Calculated properties

- Hf2NbWO8 (space group P1), 1 + 1 superlattice: r2SCAN (remark: doubtful) density of electronic states g(E) within roughly 0.4 eV on either side of the Fermi level 0.340 states/eV per atom
- magnesium cadmium arsenide (Mg2CdAs2) (space group No. 115): MACE-MPA-0 (machine-learned potential) formation energy per atom -0.4 eV/atom
- intermetallic CoIr (space group No. 187), 1 + 1 superlattice: r2SCAN (remark: not the ground state) density of electronic states g(E) within roughly 0.4 eV on either side of the Fermi level 0.857 states/eV per atom, spin polarization near the Fermi level -19.16 %, maximum local spin moment 2.070 μB
- wurtzite InSb (space group No. 186): PET-MAD-S 1.6 (machine-learned potential) formation energy per atom -0.2 eV/atom; vs experiment: InSb (F-43m): formation enthalpy -30.5 kJ/mol (298.15 K)